| Crystal | Functional | Remark | Result |
|---|---|---|---|
| amorphous Tm$_{0.9}$Ti$_{0.1}$O$_{1.55}$/gallium nitride interface | r2SCAN | a learned potential made the glass | insulator density 8.65 g/cm³; insulator's optical permittivity 3.91 |
| P213 PtAl(100) on P63/mmc Ru(0001), fit 3 | r2SCAN+rVV10 | - | work of separation 3.55 J/m²; shortest distance across 2.43 Å; contact potential -0.579 eV |
| film of orthorhombic AlGaN$_2$(100) [wurtzite (11-20)] on orthorhombic magnesium dititanate (001), fit 2 | r2SCAN+rVV10 | - | work of separation 1.48 J/m²; shortest distance across 1.81 Å; interface dipole 2.37 eV |
| Mo$_{0.25}$W$_{0.75}$Se$_2$/molybdenum disulfide van der Waals heterostructure | r2SCAN+rVV10 with HSE06 band edges | - | electron barrier from the lower sheet into the upper 0.543 eV |
| cubic Pd$_3$Sn(100)/cubic copper niobium sulfide (100) stack | r2SCAN+rVV10 with HSE06 band edges | this method failed a lab check: a barrier's change between two metals on one substrate | electron barrier 0.873 eV; hole barrier 1.71 eV |
| P4/nmm LaOF(100) on I-42d CdSiAs2(101) | r2SCAN+rVV10 with HSE06 band edges | - | valence offset (film less substrate) -2.39 eV; conduction offset (film less substrate) 2.55 eV |
| TiSi2 on BAs(001) | r2SCAN with HSE06 band edges | this method failed a lab check: a barrier's change between two contacts on one III–V crystal; this method failed a lab check: a barrier's change between two nitrides or other such compounds on Si or Ge | electron barrier 1.27 eV; hole barrier 0.489 eV |
| KTa$_{0.75}$Nb$_{0.25}$O$_3$/Ba$_{0.5}$Sr$_{0.5}$TiO$_3$ heterostructure on a (001) SrTiO$_3$ substrate | a dielectric-dependent hybrid+SOC | - | hole barrier from the first layer into the second -0.458 eV; theoretical first layer's gap 3.55 eV; theoretical second layer's gap 3.30 eV |